Simulation summary

Ta3Co2Cu [No. 123]
functional: r2SCAN
density of states within about 0.2 eV of the Fermi level: 0.937 states/eV per atom

Rb3OsSe4 [No. 139]
functional: PBEsol
density of states within about 0.2 eV of the Fermi level: 0.683 states/eV per atom
spin polarisation near the Fermi level: 29.62 %
largest spin moment on one atom: 0.660 μB

Ru9Pt [No. 187]
functional: BLYP
density of states within about 0.2 eV of the Fermi level: 0.879 states/eV per atom

Sr4PdCuZn2 [P-6m2]
functional: r²SCAN+D3(BJ)
density of states within about 0.2 eV of the Fermi level: 0.729 states/eV per atom
shear modulus (Hill average): 9.56 GPa
Young's modulus (Hill average): 25.48 GPa
elastic constant C11: 53.74 GPa
elastic constant C12: 29.57 GPa
elastic constant C13: 13.11 GPa

Ni7Cu2 [No. 12], fixed Pd7Cu2 cell
functional: WC
density of states within about 0.2 eV of the Fermi level: 1.986 states/eV per atom
spin polarisation near the Fermi level: -79.75 %
largest spin moment on one atom: 0.676 μB

Pt2PbGa2 [No. 194], fixed Pt2PbSi2 cell
functional: HSE06
density of states within about 0.2 eV of the Fermi level: 0.281 states/eV per atom

TiMoNiAl5 [No. 25]
functional: TPSS
density of states within about 0.2 eV of the Fermi level: 0.580 states/eV per atom

KHgH3 [Pm-3m]
functional: SCAN
density of states within about 0.2 eV of the Fermi level: 0.112 states/eV per atom